First-principles data

Formula & Case & Method & Remark & Result \\
\hline
amorphous HfO$_{2}$ with 6.7 OH per 100 Å² of surface & reaction [C4H4N]* + Hf(NMe2)4 → NMe2* + [C4H4N]Hf(NMe2)3 (Hf(NMe2)4 = tetrakis(dimethylamido)hafnium) at a full inhibitor layer of pyrrole (bound by pyrrole + OH* → C4H4N* + H2O; 3.3 per nm²), less one molecule per cell,, 1.19 nm² cell, gas at 10 Pa & transition-state theory on rev-vdW-DF2//r²SCAN+rVV10 & not checked against measurements; from a constrained structure, not a true saddle; one patch of a glass that a learned potential made; the products lie above the transition state; with estimated vibrations & lg(k/s⁻¹) for the reaction starting from the adsorbed state, 250 °C 2.6 \\
OH/H-terminated Si$_{0.5}$Ge$_{0.5}$(100) (Si-OH and Ge-H on every dimer, alternating from side to side along the row) & reaction Ge-H* + Ru(tmm)(CO)3 → Ge-Ru(CO)3(tmm·H)* (Ru(tmm)(CO)3 = tricarbonyl(trimethylenemethane)ruthenium) at a full inhibitor layer of (dimethylamino)trimethylsilane (bound by SiMe3(NMe2) + H* → SiC3H9* + C2H7N; 3.3 per nm²), less one molecule per cell,, 1.22 nm² cell, gas at 10 Pa & transition-state theory on r²SCAN+rVV10 & not checked against measurements; from a constrained structure, not a true saddle; one random arrangement of the alloy; the product can fall back, so it assumes a further step that takes 1 s; with estimated vibrations & log10 of net reaction events per site per second at 150 °C, disregarding competing reactions -25.3; log10 of net reaction events per site per second at 250 °C, disregarding competing reactions -23.2; log10 of net reaction events per site per second at 350 °C, disregarding competing reactions -21.8 \\
bare copper(111) & tetrakis(dimethylamido)hafnium adsorbed on a full inhibitor layer of 1,3-diisopropylimidazol-2-ylidene (bound by IiPr → IiPr*; 1.3 per nm²), less one molecule per cell,, 1.48 nm² cell & transition-state theory on r²SCAN+rVV10 & not checked against measurements; with estimated vibrations & Arrhenius desorption activation energy of the intact molecule at 250 °C 1.53 eV; log₁₀ of the Arrhenius prefactor for desorption of the intact molecule, in s⁻¹, at 250 °C 22.3; log10 of the molecular desorption rate constant in s⁻¹ at 150 °C 4.0; log10 of the molecular desorption rate constant in s⁻¹ at 250 °C 7.5; log10 of the molecular desorption rate constant in s⁻¹ at 350 °C 9.9 \\
Si(100)-(2×1), with one H on each dimer atom, carrying the product of Mo(MeCp)(CO)2(NO) → Mo(MeCp)(CO)(NO)* + CO & H2 adsorbed, 1.18 nm² cell & r²SCAN+rVV10 & not checked against measurements & energy of molecular adsorption, with negative values meaning bound -0.06 eV \\
amorphous MoO3 with 4.1 OH per nm² (a model of molybdenum's native oxide) & reaction [C5H4N]H* + Hf(NMe2)4 → [C5H4N]Hf(NMe2)3* + HNMe2 (Hf(NMe2)4 = tetrakis(dimethylamido)hafnium) at a full inhibitor layer of pyridine (bound by pyridine → C5H4N* + H*; 2.0 per nm²), 1.46 nm² cell, gas at 10 Pa & transition-state theory on r²SCAN+rVV10 & not checked against measurements; a structure isn't fully relaxed; from a constrained structure, not a true saddle; its electronic state is in doubt; one patch of a glass that a learned potential made; with estimated vibrations & log10 of net reaction events per site per second at 250 °C, disregarding competing reactions 3.8; log10 of net reaction events per site per second at 350 °C, disregarding competing reactions 2.9 \\
clean (100)-oriented TiN surface & reaction MoCl5 → MoCl4* + Cl* at a full inhibitor layer of phenylphosphonic acid (bound by PhPO3H2 → PC6H6O3* + ½ H2; 4.5 per nm²), 1.78 nm² cell & r²SCAN+rVV10 & not checked against measurements; the top may be a constrained point on the way into the layer & E$_{TS}$ − E(separated reactants) -0.50 eV; change in transition-state energy on inhibition, inhibited minus uninhibited, most favourable site on each surface 5.13 eV \\
bare tungsten(110) & reaction Hf(NO3)4 → HfN4O12* (with its ring open) at a full inhibitor layer of acetic acid (bound by AcOH → C2H3O2* + ½ H2; 7.4 per nm²), 1.48 nm² cell, gas at 10 Pa & transition-state theory on r²SCAN+rVV10 & not checked against measurements; from a constrained structure, not a true saddle; its electronic state is in doubt; other bonds change too; the adsorbed precursor is ionized, so this holds only at about one per cell; the inhibitors move aside, over an unknown barrier; the top may be a constrained point on the way into the layer; with estimated vibrations & log10 of net reaction events per site per second at 150 °C, disregarding competing reactions -8.7; log10 of net reaction events per site per second at 250 °C, disregarding competing reactions -7.6; log10 of net reaction events per site per second at 350 °C, disregarding competing reactions -6.8 \\
clean (100)-oriented TiC surface & tricarbonyl(trimethylenemethane)ruthenium adsorbed on a full inhibitor layer of butanethiol (bound by BuSH → C4H9S* + H*; 2.5 per nm²), 1.21 nm² cell & r²SCAN+rVV10 & - & closest O···Ti contact, O of the molecule to Ti of the surface 2.64 Å; vertical distance of the precursor's Ru above the undisturbed layer's highest heavy atom 0.9 Å; Bader charge of the adsorbate -0.06 e \\
amorphous WO3 with 4.1 OH per nm² (a model of tungsten's native oxide), carrying the product of O-H* + Mo(cht)(CO)3 → O-Mo(CO)3(cht·H)* & reaction Mo(CO)3(cht·H)* + H2 → MoH(CO)3* + cht·H2, 1.46 nm² cell, gas at 10 Pa & transition-state theory on r²SCAN+rVV10 & not checked against measurements; a higher saddle may lie on the way; one patch of a glass that a learned potential made; other bonds change too; the precursor's own reaction is doubtful & log10(k_−1/s⁻¹) for the reverse step at 250 °C 0.1 \\
disordered RuO2 layer on Ru(0001), with 3.8 OH per nm² (a model of ruthenium's native oxide) & reaction C2H3O2* + H2O → AcOH + OH* at a full inhibitor layer of acetic acid (bound by AcOH + OH* → C2H3O2* + H2O; 3.8 per nm²), 1.57 nm² cell, gas at 10 Pa & transition-state theory on r²SCAN+rVV10 & this method missed its lab check on layers' densities and losses; its electronic state is in doubt; one patch of a glass that a learned potential made; other bonds change too; with estimated vibrations & Arrhenius activation energy at 250 °C, relative to the adsorbed state 1.63 eV; log10 of the attempt frequency for reaction from the adsorbed state in s⁻¹ at 250 °C 16.0; lg(k/s⁻¹) for the reaction starting from the adsorbed state, 250 °C 0.3; log10 of the reactive sticking probability at 250 °C -7.9 \\
bare cubic TaN(100), distorted & tetraisopropoxohafnium adsorbed, 1.54 nm² cell & rev-vdW-DF2//r²SCAN+rVV10 & not checked against measurements; a structure isn't fully relaxed; its electronic state is in doubt; the ideal slab's distortion is peculiar to this cell & energy of molecular adsorption, with negative values meaning bound -4.08 eV \\
product state of O-H* + Ru(cymene)(chd) → O-Ru(cymene)(chd·H)* on amorphous SiO$_{2}$ with 4.1 OH per nm² & H2 adsorbed, 1.45 nm² cell & r²SCAN+rVV10 & one patch of a glass that a learned potential made; the precursor's own reaction is doubtful; the slab has a lower form & closest H···O contact, H of the molecule to O of the surface 2.79 Å; Bader charge of the adsorbate 0.00 e \\
bare ruthenium(0001) & reaction C7H15F3NSi* → CH2* + C6H13F3NSi* at a full inhibitor layer of (dimethylamino)dimethyl(3,3,3-trifluoropropyl)silane (bound by SiMe2(C2H4CF3)(NMe2) → SiC7H15NF3* + ½ H2; 1.9 per nm²), 1.57 nm² cell & r²SCAN+rVV10 & this method missed its lab check on layers' densities and losses & activation energy E$_{a}$ 0.17 eV \\
amorphous Al2O3 with 7.2 F per nm² & (1-ethyl-1,4-cyclohexadiene)(ethylbenzene)ruthenium adsorbed, 1.11 nm² cell & transition-state theory on ωB97M-V//r²SCAN+rVV10 & not checked against measurements; one patch of a glass that a learned potential made; the slab has a lower form & Arrhenius desorption activation energy of the intact molecule at 250 °C 1.41 eV; log10 of the molecular desorption rate constant in s⁻¹ at 150 °C 2.1; log10 of the molecular desorption rate constant in s⁻¹ at 250 °C 5.4; log10 of the molecular desorption rate constant in s⁻¹ at 350 °C 7.5; log10 of the molecular desorption rate constant in s⁻¹ at 450 °C 9.1 \\
hydroxyl-covered hexagonal La$_{2}$O$_{3}$(0001) (OH coverage 10.0 nm⁻²) & reaction Ru(tmm)(CO)3 → Ru(tmm)(CO)2* + CO (Ru(tmm)(CO)3 = tricarbonyl(trimethylenemethane)ruthenium), 1.20 nm² cell & r²SCAN+rVV10 & this method missed its lab check on barriers; a lower path may exist; other bonds change too; the slab has a lower form; the surface has many forms, and lower ones may exist & E$_{TS}$ − E(separated reactants) 0.80 eV \\
model of the native oxide film on cobalt, wurtzite CoO(0001) with bridging OH at a surface density of 5.7 nm⁻² & reaction O-H* + SiMe2(NMe2)2 → O-SiMe2(NMe2)* + HNMe2 (SiMe2(NMe2)2 = bis(dimethylamino)dimethylsilane), 1.40 nm² cell & r²SCAN+rVV10 & this method missed its lab check on barriers; a lower path may exist & E$_{TS}$ − E(separated reactants) 0.01 eV \\